- Zn₄SeS₃ (P4̄3m): HSE06 calculated E_gap 3.11 eV
- Al₆P₂As₃Sb (010) surface (Cm), film thickness 12.1 Å: r2SCAN nearest-neighbor distance averaged over all atoms 2.396 Å, separation of the film's two opposite outermost atomic planes 10.66 Å, shortest interatomic contact 2.294 Å
- AlGa₂N₃ (R3), Ge_Ga center (site 2 of 2), 1 of 16 replaced: PBE energy of substitution 2.46 eV
- ZrSSe (P3̄m1), ultrathin sheet, 4L: PBE0@PBE conduction band minimum below the vacuum level 4.51 eV
- BiS₂ (C2/m): PBEsol average volume per atom 23.1 Å³ per atom
- Ge₂Si (100) surface (Pmn2₁), film thickness: 3.9 Å, termination: H: RPBE ionization potential 4.88 eV
- Si₂SnGe (P31m): PBEsol C44 34.97 GPa, Poisson's ratio (Hill) 0.236, empirically estimated Vickers hardness 6.814 GPa, longitudinal wave speed cL in a polycrystal 5.514 km s⁻¹, polycrystalline transverse sound velocity 3.239 km s⁻¹, θD from the mean sound velocity 371.2 K
- GeSiN2O (Cm), (010) surface, 7.5 Å film: PBEsol nearest-neighbor distance averaged over all atoms 1.690 Å, separation of the film's two opposite outermost atomic planes 7.145 Å, shortest interatomic contact 1.624 Å